Computed values

Compound & Space group & Functional & Remark & Energy relative to the ordered P42/mnm structure [meV/atom] \\
\hline
tetragonal nickel tantalum oxide (NiTa$_2$O$_6$) & P$\bar{4}$2$_1$m & HSE06 & doubtful: it includes the strain energy of another functional's geometry & 21.85 \\
orthorhombic Mn$_6$C$_2$O & Cmmm & HSE12 & doubtful: it includes the strain energy of another functional's geometry & -73.11 \\
tetragonal palladium tantalum oxide (PdTa$_2$O$_6$) & P$\bar{4}$2$_1$m & SevenNet-0 (machine-learned potential) & - & -17.04 \\
tetragonal ruthenium vanadium oxide (Ru$_2$VO$_6$) & P$\bar{4}$2$_1$m & LDA & doubtful: it includes the strain energy of another functional's geometry & -28.11 \\